DFT results

Calculations on the (10-11) magnesium hafnate surface [R-3] (8.7 Å film) with r²SCAN+D3(BJ) yield an ionization potential (IP) of 6.57 eV.
Calculations on the point defect I_Se in ordered GaSe0.5S0.5 [R3m] (1 in 7) with r²SCAN+D3(BJ) yield a ΔE_sub of 2.04 eV.